Within r2SCAN meta-GGA, CoCrN2 [I-42d] is found to have an average Bader charge of Co of 1.09 e, an average Bader charge of Cr of 1.64 e and an average Bader charge of N of -1.36 e. Within r²SCAN+rVV10, monoclinic KSn3Br7 [C2/m, no. 12] is found to have an average Bader charge of K of 0.88 e, an average Bader charge of Sn of 1.20 e and an average Bader charge of Br of -0.64 e. orthorhombic SrPdGa [Pbcm, no. 57] was studied in r2SCAN meta-GGA, where its average Bader charge of Sr equals 1.29 e, its average Bader charge of Pd equals -1.14 e and its average Bader charge of Ga equals -0.15 e. Ca2CoNi2As3 [Immm] was studied in r2SCAN meta-GGA, where its average Bader charge of Ca equals 1.41 e, its average Bader charge of Co equals 0.00 e, its average Bader charge of Ni equals -0.20 e and its average Bader charge of As equals -0.80 e.